DFT results

Crystal & Space group & System & Theory & Remark & Defect formation energy [eV] \\
\hline
Zn2SiGeP4 & I-4 & neutral missing Zn atom (site 2 of 2), 40-atom supercell, elemental reference states & DFT (LDA) & doubtful: it includes the strain energy of another functional's geometry & 3.32 \\
K2Li2SSe & P4mm & neutral missing K atom (14-fold site), 24-atom supercell, elemental reference states & DFT-HSE06 & doubtful: it includes the strain energy of another functional's geometry & 3.16 \\
Mo8Ru & I4/mmm & neutral Mo vacancy (next to 8 Mo), 27-atom cell, Ru-rich & DFT-PBEsol & - & 2.73 \\
Sc4Al3N7 & Cm & neutral missing Sc atom (site 2 of 4), 42-atom supercell, elemental reference states & DFT-r2SCAN & - & 9.44 \\
TaNbC2 & P2/m & neutral missing Ta atom (site 1 of 2), 24-atom supercell, elemental reference states & DFT-PBEsol & - & 5.02 \\
ZrPd14Bi & P4/mmm & neutral missing Pd atom (site 4 of 5), 32-atom supercell, elemental reference states & DFT-r2SCAN & - & 0.84 \\
Si4C3Ge & Pm & neutral Ge vacancy (site 2 of 2), 32-atom cell, from the pure elements & DFT-r2SCAN & doubtful & 0.20 \\
Ta3MoS6Se2 & Imm2 & neutral N in an interstitial position, 24-atom supercell, elemental reference states & PET-OMat-S (machine-learned potential) & doubtful: it includes the strain energy of another functional's geometry & 1.75 \\
BaCuO2 (barium cuprate) & P3_121 & neutral He in an interstitial position, 36-atom supercell, elemental reference states & r2SCAN+D3(BJ) & - & 0.53 \\
RuPdAs & F-43m & neutral As interstitial, 48-atom cell, from the pure elements & DFT-r2SCAN & - & 1.57 \\
TeSe2 & C2 & neutral Li in an interstitial position, supercell of 24 atoms, under tellurium-rich conditions & PET-OMat-S+D3(BJ) (machine-learned potential) & - & -1.00 \\
Ag4CuIn & P3m1 & neutral missing Ag atom (site 4 of 4), 24-atom supercell, elemental reference states & DFT (LDA) & doubtful: it includes the strain energy of another functional's geometry & 1.49 \\